DFT results

Compound  Symmetry  Theory  Result
RbC2N2I3  Pmmn  r2SCAN+rVV10 shifted to the HSE06 gap  refractive index at long wavelengths 1.95; electronic permittivity 3.79; refractive index at 589 nm 2.02; birefringence at long wavelengths 0.635; birefringence at 589 nm 0.738; Abbe number 17
yttrium telluride (Y2Te3)  C2/m  r2SCAN shifted to the HSE06 gap + SOC  refractive index at long wavelengths 2.87; electronic permittivity 8.25; refractive index at 589 nm 3.79; birefringence at long wavelengths 0.046; birefringence at 589 nm 0.081; onset of direct absorption at 1 per μm 1.94 eV
Ba5Si2N6  C2/c  r2SCAN shifted to the HSE06 gap  refractive index at long wavelengths 2.37; electronic permittivity 5.60; refractive index at 589 nm 2.57; birefringence at long wavelengths 0.040; birefringence at 589 nm 0.062; onset of direct absorption at 1 per μm 2.48 eV
FeTi4(PO4)6  P-1  r2SCAN+U shifted to the HSE06 gap  refractive index at long wavelengths 1.87; electronic permittivity 3.49; refractive index at 589 nm 1.93; birefringence at long wavelengths 0.009; birefringence at 589 nm 0.011; Abbe number 17
SrS4O13  C2/c  r2SCAN shifted to the HSE06 gap  refractive index at long wavelengths 1.61; electronic permittivity 2.60; refractive index at 589 nm 1.63; birefringence at long wavelengths 0.015; birefringence at 589 nm 0.016; Abbe number 71
TlCuMnCl5  C2/c  r2SCAN+U+rVV10 shifted to the HSE06 gap  refractive index at long wavelengths 2.31; electronic permittivity 5.35; refractive index at 589 nm 1.48; birefringence at long wavelengths 0.488; birefringence at 589 nm 1.048; onset of direct absorption at 1 per μm 1.30 eV
barium molybdenum oxide (Ba2MoO5)  P1  r2SCAN shifted to the HSE06 gap  refractive index at long wavelengths 1.89; electronic permittivity 3.58; refractive index at 589 nm 1.94; birefringence at long wavelengths 0.067; birefringence at 589 nm 0.077; Abbe number 27
Ca6Bi2AsP  P21/c  r2SCAN+rVV10 shifted to the HSE06 gap  refractive index at long wavelengths 3.00; electronic permittivity 9.01; refractive index at 589 nm 4.11; birefringence at long wavelengths 0.077; birefringence at 589 nm 0.207; onset of direct absorption at 1 per μm 1.53 eV
SnGe2Se2S  Cmc21  r2SCAN+rVV10 shifted to the HSE06 gap  refractive index at long wavelengths 2.81; electronic permittivity 7.91; refractive index at 589 nm 3.39; birefringence at long wavelengths 0.388; birefringence at 589 nm 0.712; onset of direct absorption at 1 per μm 2.04 eV
Ca2B2O5  P21/c  r2SCAN shifted to the HSE06 gap  refractive index at long wavelengths 1.65; electronic permittivity 2.73; refractive index at 589 nm 1.67; birefringence at long wavelengths 0.079; birefringence at 589 nm 0.082; Abbe number 66
lanthanum selenide (LaSe2)  P4bm  r2SCAN+rVV10 shifted to the HSE06 gap  refractive index at long wavelengths 3.34; electronic permittivity 11.1; refractive index at 589 nm 2.88; birefringence at long wavelengths 0.785; birefringence at 589 nm 0.071; onset of direct absorption at 1 per μm 1.48 eV
C24H22O4  P-1  r2SCAN+rVV10 shifted to the HSE06 gap  refractive index at long wavelengths 1.81; electronic permittivity 3.29; refractive index at 589 nm 1.87; birefringence at long wavelengths 0.409; birefringence at 589 nm 0.487; Abbe number 18
cesium lithium plutonium chloride (Cs2LiPuCl6)  Fm-3m  r2SCAN+rVV10 shifted to the HSE06 gap  refractive index at long wavelengths 1.67; electronic permittivity 2.78; refractive index at 589 nm 1.69; Abbe number 54; onset of direct absorption at 1 per μm 4.01 eV; calculated onset above band gap 0.40 eV
K3TbBi2Te6  C2/m  r2SCAN+rVV10 shifted to the HSE06 gap  refractive index at long wavelengths 3.01; electronic permittivity 9.09; refractive index at 589 nm 3.74; birefringence at long wavelengths 0.352; birefringence at 589 nm 0.819; onset of direct absorption at 1 per μm 2.48 eV
C7H6BFO3  P-1  r2SCAN+rVV10 shifted to the HSE06 gap  refractive index at long wavelengths 1.78; electronic permittivity 3.17; refractive index at 589 nm 1.84; birefringence at long wavelengths 0.485; birefringence at 589 nm 0.570; Abbe number 16
C11H10ClCuN3O2  P-1  r2SCAN+rVV10 shifted to the HSE06 gap  refractive index at long wavelengths 1.81; electronic permittivity 3.26; refractive index at 589 nm 1.85; birefringence at long wavelengths 0.444; birefringence at 589 nm 0.496; Abbe number 23